Simulation summary

HSE06 run on cubic GaAs, Si_{Ga}–V_{Ga}, charge -1, spin 1/2, about C1 symmetry, nucleus: Ga with 4 As at 2.46 to 2.49 Å, 5.87 Å from the atom with the most spin (remark: the isotropic part lacks core polarization) finished: smallest-magnitude principal value of the ⁶⁹Ga hyperfine tensor = 34.2 MHz, intermediate-magnitude principal value of the ⁶⁹Ga hyperfine tensor = 35.4 MHz, ⁶⁹Ga A-tensor eigenvalue of largest magnitude = 59.9 MHz
HSE06 run on wurtzite GaN, Cd_{Ga}–In_{Ga}, charge +1, spin 1, about C1 symmetry, nucleus: Ga with 4 N at 1.93 to 1.95 Å, 5.19 Å from the atom with the most spin (remark: the isotropic part lacks core polarization) finished: smallest-magnitude principal value of the ⁶⁹Ga hyperfine tensor = -42.7 MHz, intermediate-magnitude principal value of the ⁶⁹Ga hyperfine tensor = -45.2 MHz, ⁶⁹Ga A-tensor eigenvalue of largest magnitude = -45.9 MHz
HSE06 run on β-Ga2O3 [C2/m], Si on Ga's site next to Zn on Ga's site, charge +1, spin 1/2, on the Ga site with 4 O at a mean 1.84 Å and the Ga site with 4 O at a mean 1.84 Å, about C1 symmetry, nucleus: Ga with 4 O at 1.82 to 1.87 Å, 3.25 Å from the atom with the most spin (remark: the isotropic part lacks core polarization) finished: smallest-magnitude principal value of the ⁶⁹Ga hyperfine tensor = -24.4 MHz, intermediate-magnitude principal value of the ⁶⁹Ga hyperfine tensor = -25.8 MHz, ⁶⁹Ga A-tensor eigenvalue of largest magnitude = -26.2 MHz
HSE06 run on diamond cubic Si [Fd-3m], Ga on Si's site next to interstitial Cr, charge +1, spin 2, about Cs symmetry, nucleus: Ga with 4 Si at 2.33 to 2.54 Å and 1 Cr at 2.46 Å, part of the defect, 2.46 Å from the atom with the most spin (remark: the isotropic part lacks core polarization) finished: smallest-magnitude principal value of the ⁶⁹Ga hyperfine tensor = -12.9 MHz, intermediate-magnitude principal value of the ⁶⁹Ga hyperfine tensor = -19.7 MHz, ⁶⁹Ga A-tensor eigenvalue of largest magnitude = -36.2 MHz